Simulation summary

ZrZn11 (I41/amd) was studied in r2SCAN, where its net moment equals 0.00 μB per atom.